Simulation summary

Compound & Symmetry & Case & Theory & Remark & Result \\
\hline
wurtzite gallium nitride & P6$_3$mc & Ge on the Ga site paired with a H interstitial, net magnetization 1 μB (q = +1), 0 μB (q = 0), metastable geometry for q = +1 & DD-r²SCAN & one charge is never the lowest (negative U); the pair isn't bound at some charges; such values missed their lab check & vertical emission energy if radiative (electron capture at charge +1) 0.85 eV; vertical photoionization energy (electron release from charge 0) 3.21 eV; vertical emission energy if radiative (hole capture at charge 0) 0.48 eV; vertical photoionization energy (hole release from charge +1) 2.84 eV \\
baddeleyite-type hafnium oxide & - & Mo interstitial, total magnetic moment 2 μB for q = +4 and 1 μB for q = +3 & HSE06 & the spin is unsure; an unsure charge correction; the host also self-traps holes; such energies were too low in their lab check & vertical emission energy if radiative (hole capture at charge +3) 1.08 eV; vertical photoionization energy (hole release from charge +4) 2.77 eV \\
β-silicon nitride & P6$_3$/m & Au on the Si site, net magnetization 0 μB (q = -1), 1 μB (q = -2), metastable geometry for q = -1 & HISS & a lower electronic state was found; such values missed their lab check & vertical emission energy if radiative (electron capture at charge -1) 3.44 eV; vertical photoionization energy (electron release from charge -2) 4.88 eV; vertical emission energy if radiative (hole capture at charge -2) 1.74 eV; vertical photoionization energy (hole release from charge -1) 3.19 eV \\
m-zirconia & - & F interstitial, net magnetization 1 μB (q = 0), 0 μB (q = -1), metastable geometry for q = 0 & DD-r²SCAN & such values missed their lab check & vertical emission energy if radiative (electron capture at charge 0) 2.69 eV; vertical photoionization energy (electron release from charge -1) 5.81 eV \\
4H-silicon carbide & - & carbon–silicon divacancy, quasi-cubic (k) C and Si sites, total magnetic moment 1 μ_B for q = -1 and 0 μ_B for q = -2, metastable configuration for q = -2 & HSE06 & such energies were too low in their lab check & vertical emission energy if radiative (electron capture at charge -1) 0.43 eV; vertical photoionization energy (electron release from charge -2) 1.12 eV; vertical emission energy if radiative (hole capture at charge -2) 2.02 eV; vertical photoionization energy (hole release from charge -1) 2.71 eV \\
β-gallium oxide & - & O vacancy paired with a H interstitial, O site with Ga coordination number 3 and average bond distance 1.91 Å, supercell moment 0 μB for charge +3, 1 μB for charge +2, metastable atomic arrangement for charge +3 & DD-r²SCAN & it has rearranged away from the named sites; one charge is never the lowest (negative U); the pair isn't bound at some charges; the host also self-traps holes; such values missed their lab check & vertical emission energy if radiative (hole capture at charge +2) 1.02 eV \\
diamond cubic Si & Fd-3m & interstitial Zn, net spin 0 μB at charge +2 and 1 μB at charge +1 & DD-r²SCAN & such values missed their lab check & vertical emission energy if radiative (electron capture at charge +2) 0.88 eV; vertical photoionization energy (electron release from charge +1) 0.90 eV; vertical emission energy if radiative (hole capture at charge +1) 0.24 eV; vertical photoionization energy (hole release from charge +2) 0.27 eV \\
IGZO & P2/m & In vacancy, cation-ordered model, 6-fold O-coordinated In site, mean neighbour distance 2.19 Å, spin moment 1 μB at charge -2 and 0 μB at charge -3 & r2SCAN & such energies were too low in their lab check & vertical emission energy if radiative (electron capture at charge -2) 0.70 eV; vertical photoionization energy (hole release from charge -2) 1.10 eV \\